DFT results

Q: What does r²SCAN+rVV10 give for 2,2,6,6-tetramethyl-3,5-heptanedione (enol) adsorbed on dried amorphous SiO2, with strained, exposed Si and 1.4 free OH per nm² (intact molecule, surface coverage 0.34 nm^-2) (remark: one small patch, and a learned potential made the glass; the surface is metastable, as it has a lower form)?
A: The surface deformation energy is 1.45 eV, the distortion energy of the adsorbate, E_dist,ads is 0.96 eV, the interaction energy (E_int) of the distorted fragments, adsorbate and surface is -4.35 eV and the dispersion component of the adsorption energy from the nonlocal correlation functional is -0.71 eV.

Task: estimate the r²SCAN+rVV10 result for TiCp2Me2 adsorbed on bare Cu(111) (coverage 1.14 per nm², intact).
Answer: surface deformation energy 0.02 eV, distortion energy of the adsorbate, E_dist,ads 0.07 eV, interaction energy (E_int) of the distorted fragments, adsorbate and surface -1.04 eV and dispersion component of the adsorption energy from the nonlocal correlation functional -0.65 eV